DFT results

AuAlS2 (C2/m) was studied in r²SCAN, where its shear modulus (Hill average) equals 33.03 GPa, its Young's modulus (Hill average) equals 88.06 GPa, its Poisson's ratio (Hill average) equals 0.333, its longitudinal speed of sound in a polycrystal equals 4.625 km/s, its transverse speed of sound in a polycrystal equals 2.314 km/s and its elastic Debye temperature equals 287.7 K.
Within GGA-PBEsol, In₃Ga₄P₂As₅ (Cm) is found to have a shear modulus (Hill average) of 36.68 GPa, a Young's modulus (Hill average) of 92.78 GPa, a highest zone-centre vibration of the computed cell of 347.1 cm⁻¹, a Poisson's ratio (Hill average) of 0.265, a Vickers hardness (empirical estimate) of 5.538 GPa and a longitudinal speed of sound in a polycrystal of 4.692 km/s.
ScIn₂Ga₄AlAs₈ (Pm) was studied in PET-OMat-S (machine-learned potential), where its shear modulus (Hill average) equals 25.34 GPa, its Young's modulus (Hill average) equals 65.84 GPa, its highest zone-centre vibration of the computed cell equals 342.7 cm⁻¹, its energy of mixing from In3Ga4AlAs8 and Sc3Ga4AlAs8 in the Pm structure equals 3.171 meV/atom, its Poisson's ratio (Hill average) equals 0.299 and its longitudinal speed of sound in a polycrystal equals 4.322 km/s.
In3GaTe3Se (Pm) was studied in MACE-MPA-0+D3(BJ) (machine-learned potential), where its shear modulus (Hill average) equals 11.99 GPa, its Young's modulus (Hill average) equals 30.38 GPa, its highest zone-centre vibration of the computed cell equals 234.2 cm⁻¹, its energy of mixing from In3GaSe4 and In3GaTe4 in the R3m structure equals 12.34 meV/atom and its Poisson's ratio (Hill average) equals 0.267.
Within PET-OMat-S (machine-learned potential), Na₂LiRh₃S₆ (R3̄) is found to have a shear modulus (Hill average) of 33.53 GPa, a Young's modulus (Hill average) of 86.37 GPa, a highest zone-centre vibration of the computed cell of 338.9 cm⁻¹, an energy of mixing from LiRhS2 and NaRhS2 in the P-3m1 structure of 13.91 meV/atom, a Poisson's ratio (Hill average) of 0.288 and a longitudinal speed of sound in a polycrystal of 5.077 km/s.
Within SevenNet-l3i5 (machine-learned potential), Cr4CuTe8 (F-43m) is found to have a shear modulus (Hill average) of 10.55 GPa, a Young's modulus (Hill average) of 28.93 GPa, an elastic constant C11 of 50.13 GPa, an elastic constant C12 of 30.95 GPa, an elastic constant C44 of 11.24 GPa and a highest zone-centre vibration of the computed cell of 225.1 cm⁻¹.
Pd₂ZnSi₂ (C2/m) was studied in PET-OMAD-S (machine-learned potential), where its shear modulus (Hill average) equals 43.83 GPa, its Young's modulus (Hill average) equals 118.4 GPa, its Poisson's ratio (Hill average) equals 0.350, its longitudinal speed of sound in a polycrystal equals 5.191 km/s, its transverse speed of sound in a polycrystal equals 2.491 km/s and its elastic Debye temperature equals 332.9 K.
BaSrAl₄O₈ (P1) was studied in SevenNet-0+D3(BJ) (machine-learned potential), where its shear modulus (Hill average) equals 40.13 GPa, its Young's modulus (Hill average) equals 102.6 GPa, its highest zone-centre vibration of the computed cell equals 905.5 cm⁻¹, its Poisson's ratio (Hill average) equals 0.278, its longitudinal speed of sound in a polycrystal equals 5.879 km/s and its transverse speed of sound in a polycrystal equals 3.259 km/s.